Simulation summary

| Formula | Space group | Method | Average energy of the polar longitudinal-optic modes [meV] |
|---|---|---|---|
| BaSrMgP2 | Cmc2_1 | r2SCAN+rVV10 and r2SCAN | 33 |
| Ruddlesden-Popper Ba3Zr2S7 | I4/mmm | r2SCAN+rVV10 and r2SCAN | 34 |
| ScNbCo2Sb2 | Pmn21 | r2SCAN meta-GGA | 37 |
| SrSnB2S6 | R-3 | r2SCAN meta-GGA | 23 |
| SrLu2O4 | Fd-3m | r2SCAN meta-GGA | 64 |
| GaAlN2 | Pmc21 | r2SCAN meta-GGA | 100 |
| Cu3VTe3S | R3m | r2SCAN meta-GGA | 19 |
| LiInRh4O8 | F-43m | r2SCAN meta-GGA | 61 |
| RhSi3P2 | P1 | r2SCAN meta-GGA | 40 |
| Th3N4 | R-3m | r2SCAN meta-GGA | 65 |
| CuAuSeS3 | P21/m | r2SCAN meta-GGA | 19 |
| In2AlN3 | Cmc2_1 | r2SCAN meta-GGA | 78 |
| MgAs2O4 | P42/mbc | r2SCAN meta-GGA | 68 |
| Na3Ca3AlP4 | P63mc | r2SCAN meta-GGA | 36 |
| K2AgVSe4 | Fddd | r2SCAN+rVV10 and r2SCAN | 17 |
| BaSrZnN2 | I4mm | r2SCAN meta-GGA | 38 |